First-principles data

HSE06 ΔSCF on r2SCAN+rVV10 geometries gives a surface Al atom (bonded to 3 N, and to C of the adsorbate; 0.1 Å above the adsorbate-free surface's top heavy atom) beside reacted AlMe3 (split into C2H6Al (on Al and N) and CH3 (on Al)) on bare (10-10) face of AlN (coverage = 1.08/nm2) (remark: its lab check passed, but had no case like this; its calibration, in a metal, may not carry over; other products may be lower) a core-level Al 2p3/2 binding energy (from the vacuum level of the adsorbate-free surface, calibrated to one measured line) of 77.34 eV.
HSE gives substitutional hafnium on the gallium site (HfGa) in ZnInGaO4 (indium gallium zinc oxide) (R3m) (ordered cell, defect charge +1) (remark: its small supercell probably lowers the symmetry) a distance from Hf to O (the 3 nearest O) of 1.97 Å, a stretching force constant between Hf and O (the 3 nearest O) of 15.8 eV/Å², a distance from Hf to O (the 4th to 5th nearest O) of 2.04 Å and a stretching force constant between Hf and O (the 4th to 5th nearest O) of 8.1 eV/Å².
PBEsol on HSE06 geometries predicts that a chromium interstitial (Cr_i) in diamond cubic silicon (Fd-3m) (charge +1, spin 5/2, about Td symmetry, nucleus: Si with 4 Si at 2.33 to 2.42 Å and 1 Cr at 2.47 Å, 2.47 Å from the atom with the most spin, mean of 4 alike) (remark: the isotropic part lacks core polarization) has an isotropic ²⁹Si hyperfine coupling a of 4.30 MHz and an axial ²⁹Si hyperfine coupling b (A∥ = a + 2b) of 1.13 MHz.
r2SCAN with semicore states gives an O atom (bonded to 2 In, 1 Ga and 1 Zn at 1.86 to 2.50 Å) in amorphous In-Ga-Zn-O (In:Ga:Zn = 2:2:1) (defect-free quenched configuration #8) (remark: such values missed their lab check; a learned potential made the glass) a quadrupole coupling C_Q of ¹⁷O of 5.84 MHz.